DFT results

| Formula | Case | Theory | Remark | Average F–Si ICOHP of added F bonded to 1 Si [eV] | avg. F-Si bond order from ICOBI, added F on 1 Si |
|---|---|---|---|---|---|
| Si0.5Ge0.5(100), with OH on each dimer's Si and H on its Ge, on alternate sides of the row, after replacing 3.3 OH per nm² by F | A = 1.23 nm² per surface cell | r2SCAN+rVV10 | from a provisional projection; one random arrangement of the alloy | -8.07 | 0.66 |
| a rearranged form of amorphous SiO2 with OH, after adsorbing 1.4 HF per nm² | 1.45 nm² cell | r2SCAN+rVV10 | a rebuilt layer, which a real surface needn't reach; from a provisional projection; one patch of a glass that a learned potential made | -8.71 | 0.63 |
| Cl-terminated Si(100)-(2×1), one Cl per dimer atom, after substituting F for 1.7 Cl per nm² | A = 1.18 nm² per surface cell | r2SCAN+rVV10 | from a provisional projection | -8.15 | 0.67 |
| 4H-SiC(0001), with one OH on each top Si atom, after replacing 12.2 OH per nm² by F | 0.98 nm² cell | r2SCAN+rVV10 | a rebuilt layer, which a real surface needn't reach; from a provisional projection; on the hexagonally stacked one of this polytype's two terraces; the starting surface has a lower form | -9.07 | 0.70 |